First-principles data

Formula; Space group; System; Method; Remark; Highest-frequency Γ mode without LO–TO splitting [cm^-1]
VN (vanadium nitride); P-62m; lattice parameters set to TiN values; GGA-PBEsol; without LO-TO splitting; 631